First-principles data

transition-state theory on r²SCAN+rVV10 run on bare Cu(111), bis(cyclopentadienyl)dihydridomolybdenum adsorbed, 0.88 nm² cell finished: Arrhenius activation energy of molecular desorption (250 °C) = 1.39 eV, log10 of the prefactor of molecular desorption in s⁻¹ (250 °C) = 17.2, log10 of the rate constant of molecular desorption in s⁻¹ (150 °C) = 0.7, log10 of the rate constant of molecular desorption in s⁻¹ (250 °C) = 3.8, log10 of the rate constant of molecular desorption in s⁻¹ (350 °C) = 6.0, log10 of the rate constant of molecular desorption in s⁻¹ (450 °C) = 7.5